First-principles data

hafnium lead carbide MAX phase, (0001) facet; r2SCAN; surface energy 1.5 J/m^2
Fe3InGe2 (P6/mmm), (0001) surface; r2SCAN; electron work function 5.0 eV
Ag2SiP2 (I-42d, No. 122), element: Ag; r2SCAN, harmonic; lowest Γ-point optical phonon frequency (r2SCAN, negative if imaginary) 41 cm^-1; largest vibrational wavenumber at the Brillouin-zone centre (r2SCAN, LO shift omitted) 509 cm^-1; lowest r2SCAN phonon frequency at zone-boundary points q = G/2 (negative if imaginary) 31 cm^-1; frequency of the leading phonon instability in r²SCAN (negative, 0 if no mode is unstable) 0 cm^-1; phonon cutoff frequency from r2SCAN 527 cm^-1; mean vibrational frequency from the r²SCAN functional 220 cm^-1
gamma-S3O9 (Pna21), (031) surface; r2SCAN+rVV10; surface energy 0.1 J/m^2